Calculated properties

formula & symmetry & method & result \\
\hline
monoclinic RhO(PO₄) & C2/c & r2SCAN & ħω_p 2.59 eV; Fermi-surface rms average of v_F 3.27 ×10⁵ m/s; electrical resistivity times electron MFP 25.9 ×10⁻¹⁶ Ω m²; smallest intraband plasma frequency 1.15 eV; ω_p,max 4.04 eV; product of bulk resistivity and mean free path (ρ_0λ) along the optimal axis 11.7 ×10⁻¹⁶ Ω m² \\
C5H10ErNO8 & P21 & r2SCAN+rVV10 & single-crystal elastic constant C11 92.6 GPa; single-crystal elastic constant C12 28.4 GPa; single-crystal elastic constant C13 33.5 GPa; single-crystal elastic constant C22 53.7 GPa; single-crystal elastic constant C23 36.8 GPa; single-crystal elastic constant C33 54.7 GPa \\